According to r²SCAN+rVV10, wurtzite Ga$_{0.67}$Sc$_{0.33}$N(0001) sandwiched between short-circuited Zr(0001) electrodes (8 cation planes thick, ordered alloy with zigzag chains of the rarer cation, hcp Zr strained to fit the film, single domain) (remark: not checked against measurements; an interface reacted) has a zero-field P$_{z}$ of the mid-film structure (layered hexagonal reference) of 117.9 μC cm⁻² and a mid-film ε$_{⊥}$ (vs. bulk clamped to the film's in-plane lattice) of 0.3 %. At the r²SCAN+rVV10 level, a shorted capacitor of polar (Pca21) Hf0.5Zr0.5O2 (001) between W(110) electrodes (8 cation planes thick, ordered alloy, bcc W strained to fit the film, single domain, polarization counted from cubic fluorite, with Ge in place of all the outermost cations at its top interface, polarized away from the top interface) (remark: not checked against measurements; an interface reacted) shows a normal component of the zero-field polarization for the geometry of the film's central layers, measured from centrosymmetric cubic fluorite of 47.4 μC cm⁻², an electric displacement D at the film center of 45.7 μC cm⁻² and a mid-film ε$_{⊥}$ (vs. bulk clamped to the film's in-plane lattice) of 0.1 %.